{"formula": "Sc6MnPt5", "sg": "Immm, #71", "xc": "DFT (r2SCAN)", "E_form [eV atom⁻¹]": -1.1}
{"formula": "Na3YbAt6", "sg": "C2", "xc": "r2SCAN+rVV10", "E_form [eV atom⁻¹]": -1.2}